With DFT (r2SCAN), we obtain for a freestanding 0.6-nm-diameter nanowire oriented along the [111] direction of Mo3Al (Pm-3n) (16 atoms per repeat, as Al4Mo12, 300 K, current along the wire) (remark: not checked against measurements; magnetic here, unlike the bulk, perhaps spuriously; functionals differ widely on its moments; its moments gain little, and may vanish with more k-points) a ballistic conductance (Fermi level shifted by -0.2 eV) of 1.36 G₀, a ballistic conductance (Fermi level shifted by -0.1 eV) of 0.581 G₀, a ballistic conductance (Fermi level shifted by +0.1 eV) of 0.653 G₀ and a ballistic conductance (Fermi level shifted by +0.2 eV) of 0.802 G₀.
Calculations on Al(N(CH3)2)2(Cp)* → Al(N(CH3)2)2* + (Cp)* on the Al/Ni-terminated NiAl(110) surface with optB88-vdW//rev-vdW-DF2 (remark: the same calculation in rev-vdW-DF2 missed its lab check) yield an activation barrier from the adsorbed reactant of 0.84 eV and an energy of the transition state relative to the gas-phase reactant of -1.77 eV.
Calculations on one HF molecule in PSG with a cation fraction P/(P + Si) of 1/9 (model Si32P4O74) (at one cell's bottleneck, in a ring of 7 Si and 7 O atoms, centred 2.52 Å from the nearest atom of the undisturbed glass, closest contact H to O 1.80 Å) with transition-state theory on r2SCAN+rVV10 (remark: not checked against measurements; the glass is a bond-switching model; may hold only below about 10^-1 Pa; uncertain by an order of magnitude or more; a real film may be far more permeable) yield a log10 of the permeability in mol/(m s Pa) (that cell's, dilute gas, 25 °C) of -10.9.
Calculations on an In atom (bonded to 5 O; 2.59 Å from the defect) at interstitial H (charge -1; as a hydroxyl; nearest metals In at 2.6 Å, Zn at 2.7 Å, In at 2.7 Å, In at 2.7 Å and In at 2.8 Å) in amorphous InGaZnO_x (In/Ga/Zn molar ratio 2/1/2) with DFT (r2SCAN) (remark: not checked against measurements; a learned potential made the glass; it may ionize in a larger cell; metals trap two of the electrons, and in HSE06 such forms are almost never as stable as charge +1; includes a lasting rearrangement of the glass; without the cell's charged background, about 0.2 eV higher per unit of positive charge; with the core hole its sign may differ) yield an initial-state In 1s binding-energy shift (relative to its element's mean in the defect-free film) of 0.24 eV and an initial-state In 1s binding-energy shift (relative to the same atom without the defect) of -0.01 eV.
With PBE0-D3(BJ)/SMD//B3LYP-D4 with no outer waters, we obtain for the aqueous equilibrium [Au(H2O)2]⁺ + C2H3N3 ⇌ [Au(C2H3N3)(H2O)]⁺ + H2O (ligand, in any protonation state: 1,2,4-triazole) (remark: the same calculation in ωB97M-V/SMD missed its lab check; the method's mean absolute error on like measurements is 8.8 log units) a log10 of the binding constant at 25 °C of 11.8.
With PBEsol on r2SCAN geometries, we obtain for a single interstitial Sb atom in a-Al2O3 (charge +1, mean over cells) (remark: not checked against measurements; a learned potential made the glass; a lower path may be missing) a barrier to migrate 10 Å from its lowest site of 4.20 eV.
Calculations on the gas-phase reaction HfI4 + Si(OSiH3)3 → HfI3 + SiI(OSiH3)3 (second reactant: a molecular model of an E′ centre, which is a threefold Si with an unpaired electron; surface modeled: silica) with transition-state theory with Eckart tunneling on PW6B95-D3(BJ)//ωB97X-D3(BJ) (remark: not checked against measurements; another of the model's groups binds in the highest saddle, which may lie too low; overstated, as the saddle lies below the reactants; strong spin-orbit coupling is left out) yield a log10 of the rate constant in cm³ molecule⁻¹ s⁻¹ (100 °C, high-pressure limit) of -13.4, a log10 of the rate constant in cm³ molecule⁻¹ s⁻¹ (200 °C, high-pressure limit) of -14.0, a log10 of the rate constant in cm³ molecule⁻¹ s⁻¹ (300 °C, high-pressure limit) of -14.4 and a log10 of the rate constant in cm³ molecule⁻¹ s⁻¹ (400 °C, high-pressure limit) of -14.6.
Calculations on the P21/c monoclinic phase of ZrO2 with La dopants on 6.25% of cation sites and W co-dopants on 3.12% (stress-free, one quasi-random Zr29La2WO64 cell) with r2SCAN+rVV10 yield a mean Bader charge of La of 2.14 e, a mean Bader charge of Zr of 2.68 e, a mean Bader charge of W of 3.12 e and a mean Bader charge of O of -1.33 e.